DFT results

| Formula | Symmetry | Functional | Intraband plasma frequency [eV] | Root mean square (RMS) electron velocity on the Fermi surface [×10⁵ m/s] | ρ0 × λ [×10⁻¹⁶ Ω m²] | Lowest plasma frequency ωp [eV] | Maximum plasma frequency [eV] | Resistivity–mean free path product along the best axis [×10⁻¹⁶ Ω m²] |
|---|---|---|---|---|---|---|---|---|
| YMg4Rh5 | No. 123 | r2SCAN | 5.73 | 6.74 | 10.6 | 4.66 | 6.19 | 9.01 |